PBEsol run on LaLu2NbO7 [#63] (remark: doubtful: the cell and its end members may not have kept one structure) finished: energy relative to the composition-weighted average of La3NbO7 and Lu3NbO7 in their Cmcm forms = -39.73 meV/atom